PBEsol predicts that In₂Sc₅N₇ [I4/mmm, tetragonal] has a volume of 11.6 Å³/atom.
MACE-MPA-0 (machine-learned potential) gives Ta2VN3 [P-6] a volume of 10.5 Å³/atom.
PBEsol gives GaYN₂ [P3m1, trigonal] ((0001) biaxial strain, ε = +2.4%) a volume of 14.9 Å³/atom.
MS2 gives AuPt [P6̄m2, hexagonal] (uniaxially strained by +1% along [0001]) a volume of 15.9 Å³/atom.